DFT results

formula, functional, remark, p-SBH [eV]
Pt3Au gate electrode on SiO2, r2SCAN with HSE06 band edges, a learned potential made the glass; doubtful, 4.119